RPBE ΔSCF on r2SCAN+rVV10 geometries predicts that a surface Mo atom (bonded to 10 Mo, and to N of the adsorbate; 0.1 Å above the adsorbate-free surface's top heavy atom; one of 3 alike) beside the adsorbed product of the step NMe2* → NMe* + CH3* (earlier: NMe2 is adsorbed alone) on adsorbate-free Mo (110) facet (surface coverage 0.89 nm⁻²) (remark: its lab check passed, but had no case like this; the product may have lower forms) has a core-level Mo 3d5/2 binding energy (from the Fermi level, calibrated to one measured line) of 227.84 eV and a core-level Mo 3d5/2 binding-energy shift (relative to the substrate's own line) of -0.06 eV.
r2SCAN ΔSCF on r2SCAN+rVV10 geometries predicts that a Mo atom (bonded to 2 O and 2 Cl, and to 2 Si and 2 Ni of the surface) of intact adsorbed MoO2Cl2 on bare NiSi(010), in the setting Pnma, whose b is the shortest axis (coverage 0.89 per nm²) (remark: its lab check passed, but had no case like this; the thin slab distorts; the surface is metastable, as it has a lower form; its calibration, in a metal, may not carry over; less sure for a transition metal in a compound) has a core-level Mo 3d5/2 binding energy (from the Fermi level, calibrated to one measured line) of 228.84 eV.
HSE06 ΔSCF on r2SCAN+rVV10 geometries gives a Mo atom (in ClMoO2; bonded to 2 O and Cl, and to Si of the surface) of the adsorbed product of the step MoO2Cl2 → MoO2Cl* + Cl* on p(2×2) asymmetric-dimer reconstruction of clean Si(100) (surface coverage 0.85 nm⁻²) (remark: its lab check passed, but had no case like this; its calibration, in a metal, may not carry over; the product may have lower forms; less sure, as electrons probably drifted into a level that the hole pulls down; about the mean of a spin-split line; less sure for a transition metal in a compound) a core-level Mo 3d5/2 binding energy (from the vacuum level of the adsorbate-free surface, calibrated to one measured line) of 235.07 eV.
PBEsol ΔSCF on r2SCAN+rVV10 geometries predicts that a Mo atom (in ClMoO2; bonded to 2 O and Cl, and to Ru of the surface) of the adsorbed product of the step MoO2Cl2 → MoO2Cl* + Cl* on adsorbate-free Ru (0001) facet (surface coverage 0.99 nm⁻²) (remark: its lab check passed, but had no case like this; its calibration, in a metal, may not carry over; the product may have lower forms; less sure for a transition metal in a compound) has a core-level Mo 3d5/2 binding energy (from the Fermi level, calibrated to one measured line) of 229.22 eV.
r2SCAN ΔSCF on r2SCAN+rVV10 geometries gives a Mo atom (in C5MoO5; bonded to 5 C, and to O of the surface) of the adsorbed product of the step Mo(CO)6 → Mo(CO)5* + CO on hydroxylated α-cristobalite SiO2(101) (single silanols, 4.9 OH/nm²) (surface coverage 0.61 nm⁻²) (remark: its lab check passed, but had no case like this; its calibration, in a metal, may not carry over; the product may have lower forms; less sure for a transition metal in a compound) a core-level Mo 3d5/2 binding energy (from the vacuum level of the adsorbate-free surface, calibrated to one measured line) of 233.86 eV.
LAK ΔSCF on r2SCAN geometries predicts that a Mo atom (bonded to 14 Mo at 2.68 to 3.24 Å; 4.4 Å into the electrode from the electrode's outer plane) in a stack of Mo(110)–amorphous Al2O3–Mo(110) junction with O added at an areal density of 6.2 nm⁻² (remark: atoms' shifts narrowly missed their lab check; one small model of the interface; the stack has a lower, rebuilt form) has a core-level Mo 3d5/2 binding energy (from the Fermi level, calibrated to one measured line) of 228.12 eV and a core-level Mo 3d binding-energy shift (relative to the mean line inside the electrode) of 0.00 eV.
PBEsol ΔSCF on r2SCAN+rVV10 geometries gives a Mo atom (bonded to 5 C and O, and to O of the surface) of intact adsorbed Mo(CO)6 on Ir(111) surface with a 1/4 ML (2×2) oxygen overlayer in fcc hollow sites (surface coverage 0.98 nm⁻²) (remark: its lab check passed, but had no case like this; partly dissociated, with a bond stretched by over 18%; its calibration, in a metal, may not carry over; at best metastable, as a reacted form is lower; a bond of the surface opens; less sure for a transition metal in a compound) a core-level Mo 3d5/2 binding energy (from the Fermi level, calibrated to one measured line) of 228.06 eV.